Relaxed structures from a DFT study of interstitial Ag at the S core of the 30° Shockley partial in ZnS (F-43m)

They can include metastable forms and reference structures, such as a clean host or a free molecule. Learned potentials proposed many of the starting structures, and made any amorphous part.

The defect in the dipole's cell (AgS288Zn288, net moment 1 μB), relaxed in r2SCAN:
577
Lattice="20.4859 -18.6917 0.9476 19.2474 18.6917 -1.1336 0 0 15.2456" pbc="T T T"
Zn 12.668 9.678 -0.462
Zn 25.899 9.759 -0.521
S 12.693 12.029 -0.453
S 25.893 12.072 -0.48
S 21.552 5.837 -0.371
Zn 17.107 6.579 -0.369
Zn 23.737 6.631 -0.433
S 17.097 8.919 -0.399
S 23.71 8.955 -0.442
Zn 19.298 9.707 -0.395
S 19.312 12.043 -0.371
Zn 14.908 12.798 -0.382
Zn 21.513 12.841 -0.4
Zn 21.623 3.509 -0.294
S 21.55 15.173 -0.332
Zn 17.176 15.934 -0.291
S 17.477 -0.404 -0.053
Zn 19.637 0.392 -0.091
Zn 13.011 0.336 -0.011
Zn 17.582 -2.733 0.103
Zn 24.215 -2.725 0.092
S 15.413 -3.531 0.195
S 28.754 -3.43 0.192
S 10.978 -0.567 0.167
Zn 15.453 -5.85 0.263
Zn 28.741 -5.806 0.291
S 13.282 -6.681 0.391
Zn 11.044 -2.779 0.455
Zn 30.992 -2.772 0.549
Zn 8.852 -5.856 0.565
S 8.84 -3.554 0.647
S 35.444 -3.551 0.644
Zn 4.508 -2.711 0.75
S 37.782 -0.417 0.773
Zn 35.612 0.379 0.831
S 4.57 -0.375 0.86
S 31.203 -0.408 0.861
Zn 2.407 0.414 0.921
Zn 9.082 0.354 0.921
S 35.748 2.709 1.003
Zn 4.818 3.529 1.087
Zn 31.467 3.589 1.125
S 9.306 2.7 1.182
S 31.445 5.889 1.193
Zn 7.111 6.616 1.231
Zn 29.259 0.624 1.267
S 29.253 2.868 1.34
Zn 11.566 3.379 1.435
S 11.556 5.761 1.399
Zn 27.025 6.676 1.351
S 27.01 8.985 1.371
Zn 24.806 12.865 1.434
Zn 24.897 3.537 1.53
S 18.238 5.821 1.542
S 24.851 5.857 1.471
Zn 13.764 6.546 1.487
Zn 20.431 6.607 1.532
S 13.774 8.901 1.452
S 20.409 8.939 1.509
Zn 15.982 9.681 1.504
Zn 22.604 9.734 1.468
S 16.006 12.025 1.525
S 22.608 12.062 1.498
Zn 18.213 12.814 1.539
S 16.118 2.702 1.594
S 22.739 2.723 1.62
Zn 18.305 3.487 1.62
S 18.259 15.152 1.609
Zn 20.466 15.958 1.582
S 20.754 -0.397 1.821
S 27.321 -0.382 1.771
Zn 16.337 0.373 1.828
Zn 22.921 0.399 1.784
S 14.196 -0.424 1.896
S 23.077 -15.942 2.028
S 18.706 -3.51 2.012
S 25.363 -3.479 2.024
Zn 20.889 -2.727 1.98
Zn 18.702 -15.176 2.07
S 18.764 -12.844 2.137
S 25.37 -12.82 2.109
Zn 20.967 -12.051 2.102
S 20.989 -9.715 2.122
Zn 23.193 -8.935 2.12
S 23.19 -6.594 2.086
Zn 18.756 -5.839 2.095
Zn 25.396 -5.828 2.116
Zn 14.276 -2.741 2.09
Zn 27.576 -2.736 2.063
Zn 14.409 -12.061 2.224
S 27.62 -9.721 2.179
Zn 16.59 -8.951 2.177
S 16.569 -6.629 2.163
S 29.849 -6.603 2.219
S 14.399 -9.75 2.266
Zn 29.836 -8.968 2.27
Zn 12.169 -5.906 2.3
S 12.149 -3.619 2.308
Zn 9.97 -8.952 2.4
Zn 32.075 -5.879 2.393
S 9.956 -6.644 2.451
S 32.112 -3.523 2.465
S 5.58 -3.505 2.64
Zn 34.349 -2.772 2.551
Zn 7.793 -2.704 2.567
S 7.818 -0.385 2.72
S 34.487 -0.426 2.724
Zn 38.87 0.392 2.689
S 1.31 -0.394 2.818
Zn 5.684 0.42 2.763
Zn 32.347 0.42 2.788
Zn 34.689 3.512 2.919
S 32.479 2.734 3.025
S 5.92 2.755 2.991
Zn 8.178 3.473 3.069
S 8.213 5.83 3.143
Zn 30.347 6.663 3.115
S 10.453 8.924 3.243
Zn 28.124 3.625 3.26
S 28.139 5.918 3.25
Zn 10.443 6.558 3.285
Zn 12.667 9.684 3.348
Zn 25.9 9.755 3.285
S 25.893 12.069 3.327
S 12.759 2.666 3.383
S 26.004 2.747 3.447
S 14.907 5.799 3.403
S 21.55 5.835 3.439
Zn 17.108 6.578 3.441
Zn 23.734 6.633 3.378
S 17.098 8.918 3.412
S 23.71 8.956 3.368
Zn 19.299 9.706 3.417
S 12.689 12.038 3.358
S 19.312 12.041 3.44
Zn 14.906 12.801 3.43
Zn 21.513 12.839 3.41
S 19.44 2.715 3.538
Zn 14.955 3.453 3.475
Zn 21.617 3.507 3.515
S 21.547 15.172 3.478
Zn 17.172 15.935 3.522
S 17.467 -0.406 3.739
S 24.026 -0.397 3.711
Zn 19.628 0.389 3.707
Zn 26.163 0.438 3.653
Zn 13 0.336 3.754
Zn 21.985 -15.163 3.937
S 22.015 -3.499 3.9
Zn 17.58 -2.733 3.908
Zn 24.21 -2.732 3.913
S 10.958 -0.558 3.878
S 19.776 -15.964 3.97
S 22.06 -12.826 4.004
Zn 24.272 -12.045 4.013
S 24.303 -9.702 4.029
Zn 19.884 -8.944 4.031
S 19.869 -6.612 4.004
S 26.526 -6.582 4.035
Zn 22.066 -5.835 3.987
S 15.411 -3.533 3.992
S 28.752 -3.437 4.017
S 15.478 -12.856 4.124
Zn 17.678 -12.06 4.051
S 17.686 -9.732 4.08
Zn 26.516 -8.935 4.075
Zn 15.453 -5.852 4.069
Zn 28.741 -5.815 4.109
Zn 13.292 -8.984 4.18
S 13.279 -6.679 4.193
Zn 11.038 -2.77 4.212
S 11.079 -9.721 4.294
Zn 8.852 -5.858 4.367
Zn 30.99 -2.767 4.371
S 8.839 -3.554 4.45
S 35.439 -3.547 4.456
Zn 4.502 -2.711 4.552
S 37.767 -0.415 4.586
Zn 35.592 0.377 4.646
S 4.567 -0.374 4.656
S 31.184 -0.402 4.675
Zn 2.403 0.415 4.727
Zn 9.061 0.363 4.654
S 35.742 2.707 4.816
Zn 4.814 3.532 4.89
S 9.303 2.698 4.989
Zn 31.463 3.589 4.953
S 31.443 5.89 5.01
Zn 7.107 6.622 5.036
Zn 29.253 0.626 5.172
S 29.247 2.872 5.161
Zn 11.563 3.383 5.233
S 11.556 5.762 5.21
Zn 27.022 6.679 5.168
S 27.009 8.989 5.181
Zn 24.803 12.86 5.24
S 24.848 5.859 5.281
Zn 13.765 6.547 5.295
Zn 20.433 6.605 5.345
S 13.774 8.901 5.26
S 20.41 8.937 5.321
Zn 15.982 9.681 5.314
Zn 22.605 9.732 5.28
S 16.008 12.025 5.333
S 22.606 12.06 5.309
Zn 18.215 12.814 5.349
S 16.119 2.703 5.405
S 22.73 2.721 5.429
Zn 18.309 3.486 5.433
Zn 24.888 3.54 5.351
S 18.239 5.82 5.354
S 18.263 15.152 5.418
Zn 20.47 15.959 5.394
S 20.728 -0.4 5.629
S 27.305 -0.388 5.585
Zn 16.348 0.375 5.624
Zn 22.893 0.396 5.598
S 14.205 -0.431 5.666
S 23.076 -15.942 5.837
S 18.693 -3.51 5.824
S 25.358 -3.483 5.84
Zn 20.879 -2.73 5.793
Zn 18.697 -15.178 5.883
S 18.762 -12.846 5.95
S 25.369 -12.819 5.919
Zn 20.966 -12.053 5.915
S 20.989 -9.718 5.935
Zn 23.193 -8.938 5.933
S 23.189 -6.598 5.899
Zn 18.751 -5.839 5.908
Zn 25.394 -5.831 5.932
Zn 14.292 -2.747 5.887
Zn 27.571 -2.741 5.891
Zn 14.405 -12.053 6.042
S 27.619 -9.718 5.989
Zn 16.586 -8.947 5.991
S 16.561 -6.624 5.977
S 29.849 -6.605 6.033
S 14.393 -9.74 6.084
Zn 29.837 -8.969 6.082
Zn 12.168 -5.916 6.1
S 12.154 -3.621 6.074
Zn 9.968 -8.95 6.213
Zn 32.072 -5.87 6.207
S 9.953 -6.639 6.261
S 32.105 -3.515 6.285
S 5.569 -3.507 6.448
Zn 34.341 -2.767 6.365
Zn 7.775 -2.724 6.36
S 7.785 -0.388 6.471
S 34.467 -0.422 6.538
Zn 38.879 0.391 6.494
S 1.322 -0.393 6.631
Zn 5.647 0.431 6.564
Zn 32.316 0.415 6.647
Zn 34.679 3.511 6.733
S 32.472 2.735 6.846
S 5.914 2.758 6.8
Zn 8.166 3.497 6.858
Zn 30.342 6.665 6.935
S 8.209 5.842 6.951
Zn 28.122 3.62 7.095
S 28.135 5.922 7.061
Zn 10.444 6.559 7.096
S 10.454 8.922 7.055
Zn 25.9 9.761 7.096
S 25.893 12.078 7.137
S 12.761 2.668 7.193
S 14.906 5.8 7.214
Zn 23.736 6.631 7.195
S 17.098 8.919 7.223
S 23.712 8.956 7.18
Zn 12.668 9.682 7.158
Zn 19.3 9.707 7.228
S 12.693 12.033 7.164
Zn 14.909 12.799 7.239
Zn 21.515 12.841 7.223
S 25.995 2.748 7.254
Zn 14.964 3.459 7.287
Zn 21.62 3.504 7.333
S 21.552 5.834 7.252
Zn 17.11 6.579 7.253
S 19.314 12.043 7.251
S 21.552 15.174 7.291
Zn 17.176 15.934 7.33
S 10.939 -0.545 7.438
S 19.44 2.714 7.353
S 24 -0.398 7.513
Zn 13.056 0.351 7.515
Zn 19.618 0.387 7.524
Zn 26.145 0.438 7.461
S 17.449 -0.404 7.554
Zn 21.987 -15.165 7.748
S 22.006 -3.502 7.71
Zn 17.571 -2.732 7.722
Zn 24.201 -2.729 7.728
S 19.779 -15.966 7.78
S 22.061 -12.828 7.816
Zn 24.273 -12.047 7.825
S 24.304 -9.705 7.841
Zn 19.883 -8.946 7.842
S 19.866 -6.614 7.815
S 26.527 -6.585 7.848
Zn 22.062 -5.837 7.799
S 15.393 -3.52 7.811
S 28.755 -3.439 7.831
S 15.478 -12.856 7.935
Zn 17.676 -12.061 7.863
S 17.685 -9.732 7.89
Zn 26.516 -8.937 7.888
Zn 15.447 -5.843 7.884
Zn 28.741 -5.809 7.922
Zn 11.033 -2.818 7.948
Zn 13.286 -8.964 7.999
S 13.266 -6.652 8.015
S 11.078 -9.715 8.107
Zn 8.85 -5.853 8.178
Zn 30.989 -2.714 8.193
S 8.834 -3.537 8.252
S 35.445 -3.55 8.26
Zn 8.914 0.419 8.345
Zn 4.508 -2.71 8.37
S 37.781 -0.417 8.39
Zn 35.608 0.377 8.44
S 4.592 -0.373 8.484
S 31.12 -0.374 8.506
Zn 2.419 0.412 8.546
S 35.748 2.706 8.622
Zn 4.816 3.53 8.709
S 9.293 2.708 8.778
Zn 31.428 3.577 8.775
S 31.443 5.887 8.822
Zn 7.107 6.621 8.854
S 29.229 2.871 8.972
Zn 11.568 3.384 9.046
S 11.554 5.756 9.022
Zn 27.021 6.69 8.976
S 27.01 9 8.992
S 24.852 5.855 9.094
Zn 13.765 6.546 9.108
S 13.774 8.899 9.071
S 20.412 8.939 9.132
Zn 15.982 9.681 9.126
Zn 22.607 9.735 9.091
S 16.007 12.025 9.145
S 22.612 12.065 9.121
Zn 24.81 12.867 9.057
S 16.117 2.704 9.219
S 22.738 2.721 9.245
Zn 18.309 3.486 9.246
Zn 24.904 3.531 9.176
S 18.239 5.82 9.166
Zn 20.434 6.606 9.157
Zn 18.214 12.815 9.161
S 18.263 15.153 9.23
Zn 20.47 15.958 9.207
S 20.731 -0.4 9.441
S 27.224 -0.411 9.36
Zn 16.335 0.377 9.445
Zn 22.9 0.395 9.414
S 14.162 -0.406 9.511
Zn 29.258 0.629 9.529
S 23.079 -15.944 9.65
S 18.691 -3.51 9.633
S 25.344 -3.497 9.65
Zn 20.877 -2.73 9.604
Zn 18.699 -15.179 9.693
S 25.37 -12.822 9.732
Zn 20.967 -12.055 9.726
S 20.988 -9.72 9.746
Zn 23.192 -8.942 9.744
S 23.184 -6.603 9.71
Zn 18.751 -5.839 9.718
Zn 25.389 -5.838 9.742
Zn 14.277 -2.738 9.714
Zn 27.551 -2.726 9.686
S 18.764 -12.847 9.76
S 27.62 -9.72 9.802
Zn 16.587 -8.947 9.8
S 16.561 -6.623 9.784
S 29.851 -6.606 9.844
Ag 11.005 -0.465 9.788
Zn 14.401 -12.056 9.851
S 14.394 -9.74 9.889
Zn 29.837 -8.968 9.895
Zn 12.157 -5.867 9.924
S 12.105 -3.55 9.918
Zn 9.97 -8.937 10.025
Zn 32.076 -5.876 10.011
S 9.952 -6.623 10.073
S 32.122 -3.528 10.079
Zn 34.354 -2.771 10.171
Zn 7.793 -2.701 10.19
S 5.587 -3.498 10.262
S 7.866 -0.365 10.326
S 34.517 -0.432 10.336
Zn 38.878 0.39 10.305
S 1.323 -0.394 10.441
Zn 5.696 0.416 10.4
Zn 32.357 0.368 10.403
Zn 34.676 3.504 10.537
S 32.482 2.707 10.643
S 5.92 2.751 10.612
Zn 8.169 3.48 10.687
Zn 30.345 6.673 10.739
S 8.212 5.831 10.762
Zn 28.151 3.659 10.893
S 28.132 5.953 10.876
Zn 10.442 6.557 10.912
S 10.454 8.92 10.866
Zn 25.902 9.761 10.911
S 12.758 2.67 11.016
S 14.906 5.802 11.027
Zn 23.739 6.633 11.003
S 17.098 8.92 11.034
S 23.712 8.958 10.991
Zn 12.668 9.68 10.97
Zn 19.3 9.708 11.039
S 12.692 12.031 10.975
S 25.894 12.078 10.953
Zn 21.516 12.841 11.035
S 26.024 2.737 11.071
Zn 14.967 3.463 11.104
Zn 21.622 3.505 11.143
S 21.553 5.835 11.063
Zn 17.11 6.581 11.065
S 19.314 12.044 11.063
Zn 14.907 12.799 11.052
S 21.555 15.174 11.102
Zn 17.175 15.935 11.143
S 19.442 2.715 11.164
S 24.003 -0.398 11.34
Zn 19.623 0.388 11.334
Zn 26.159 0.401 11.282
S 17.453 -0.402 11.363
S 22.007 -3.502 11.521
Zn 17.571 -2.731 11.532
Zn 24.202 -2.728 11.536
Zn 13.12 0.391 11.487
S 19.781 -15.966 11.59
Zn 21.989 -15.165 11.561
S 22.062 -12.828 11.627
Zn 24.274 -12.046 11.639
S 19.866 -6.613 11.625
Zn 22.063 -5.836 11.609
S 15.394 -3.521 11.617
S 28.765 -3.427 11.627
S 15.48 -12.861 11.742
Zn 17.676 -12.062 11.672
S 17.686 -9.733 11.699
S 24.305 -9.704 11.653
Zn 19.883 -8.945 11.653
Zn 26.518 -8.935 11.701
S 26.531 -6.582 11.658
Zn 15.449 -5.844 11.693
Zn 28.742 -5.799 11.728
Zn 13.289 -8.964 11.8
S 13.268 -6.653 11.811
S 11.08 -9.708 11.916
Zn 11.045 -2.832 11.93
Zn 8.851 -5.851 12
Zn 31.016 -2.758 11.988
S 35.444 -3.55 12.076
S 8.835 -3.537 12.078
S 11.064 -0.534 12.128
Zn 4.512 -2.71 12.187
S 37.783 -0.417 12.205
Zn 29.258 0.628 12.158
S 4.591 -0.374 12.293
S 31.288 -0.436 12.331
Zn 8.965 0.389 12.339
Zn 35.608 0.374 12.259
Zn 2.42 0.412 12.353
S 35.748 2.706 12.432
Zn 4.82 3.527 12.523
S 9.293 2.711 12.604
Zn 31.449 3.579 12.555
S 31.449 5.887 12.624
Zn 7.112 6.613 12.667
S 29.259 2.86 12.771
S 11.553 5.759 12.834
Zn 27.021 6.688 12.795
S 27.008 8.997 12.809
Zn 11.562 3.382 12.883
S 24.851 5.856 12.906
Zn 13.763 6.546 12.923
S 13.774 8.9 12.884
S 20.411 8.94 12.943
Zn 15.981 9.681 12.938
Zn 22.607 9.735 12.903
S 22.609 12.063 12.933
Zn 24.808 12.865 12.872
S 16.123 2.705 13.032
Zn 24.906 3.531 12.959
S 18.24 5.824 12.977
Zn 20.434 6.608 12.966
S 16.007 12.025 12.957
Zn 18.214 12.815 12.972
S 18.263 15.153 13.042
Zn 20.471 15.959 13.018
S 22.74 2.724 13.056
Zn 18.312 3.49 13.058
S 27.389 -0.346 13.187
Zn 22.901 0.398 13.229
S 20.734 -0.397 13.256
Zn 16.379 0.38 13.278
S 18.694 -3.508 13.443
Zn 20.879 -2.727 13.414
S 14.241 -0.424 13.372
S 23.081 -15.944 13.461
Zn 18.7 -15.178 13.503
S 25.372 -12.823 13.543
Zn 20.968 -12.051 13.536
S 23.194 -6.593 13.52
Zn 18.751 -5.837 13.528
Zn 25.4 -5.819 13.55
S 25.372 -3.473 13.454
Zn 14.29 -2.752 13.538
Zn 27.577 -2.679 13.477
S 18.765 -12.846 13.57
S 20.991 -9.715 13.556
S 27.62 -9.724 13.614
Zn 16.587 -8.946 13.609
Zn 23.195 -8.934 13.555
S 16.562 -6.623 13.594
Zn 14.406 -12.055 13.655
S 14.395 -9.74 13.694
Zn 29.836 -8.969 13.705
S 29.85 -6.606 13.653
Zn 12.174 -5.918 13.747
Zn 9.968 -8.945 13.836
Zn 32.078 -5.888 13.827
S 12.163 -3.631 13.777
S 9.955 -6.636 13.886
S 32.123 -3.539 13.903
Zn 34.352 -2.769 13.986
Zn 7.793 -2.696 14.02
S 5.583 -3.504 14.077
Zn 38.878 0.391 14.118
S 7.82 -0.38 14.187
S 34.512 -0.427 14.166
Zn 5.683 0.417 14.217
Zn 32.366 0.42 14.225
S 1.321 -0.393 14.25
Zn 34.691 3.512 14.348
S 5.918 2.753 14.428
S 32.487 2.735 14.454
Zn 8.175 3.47 14.515
Zn 30.346 6.66 14.541
S 8.213 5.828 14.579
Zn 28.14 3.613 14.665
S 28.14 5.915 14.683
Zn 10.442 6.557 14.724
S 10.453 8.922 14.677
S 12.757 2.661 14.82
S 14.905 5.798 14.838
S 26.012 2.749 14.879
Zn 14.954 3.452 14.914
Zn 26.194 0.435 15.038
S 19.445 2.718 14.976
S 24.044 -0.391 15.139
S 22.018 -3.495 15.329
S 19.78 -15.965 15.403
Zn 21.989 -15.164 15.371
S 22.062 -12.827 15.438
Zn 24.274 -12.046 15.448
S 19.871 -6.609 15.434
Zn 22.068 -5.831 15.418
Zn 17.68 -12.059 15.482
S 17.688 -9.73 15.509
S 24.305 -9.702 15.463
Zn 19.885 -8.942 15.463
Zn 26.518 -8.936 15.51
S 26.529 -6.581 15.468
S 15.482 -12.856 15.552
Zn 13.293 -8.986 15.616
S 11.08 -9.722 15.726
